| formula | system | theory | remark | result |
|---|---|---|---|---|
| gaseous Y(dmamp)3 | dmamp: 1-dimethylamino-2-methyl-2-propoxo | PBE0-D3(BJ) | - | shortest Y-O distance, centre to ligand 2.115 Å; largest Y-O separation between central Y and a ligand O 2.139 Å; shortest Y-N distance, centre to ligand 2.514 Å; largest Y-N separation between central Y and a ligand N 2.682 Å; intrinsic atomic orbital charge on the central Y 1.29 e; Bader partial charge on the Y centre 2.21 e |
| *IrCl3 + *Si → *IrCl2 + *SiCl on Ir(111) | - | harmonic transition-state theory on optB88-vdW//rev-vdW-DF2 | the same calculation in rev-vdW-DF2 missed its lab check on barriers; the barrier may be too low, as DFT didn't follow the whole path; a lower minimum lies just before the saddle | log10 k_fwd (s⁻¹ per site, unit coverages) at 200 °C 11.7; log10 k_fwd (s⁻¹ per site, unit coverages) at 300 °C 11.9; log10 k_fwd (s⁻¹ per site, unit coverages) at 400 °C 11.9 |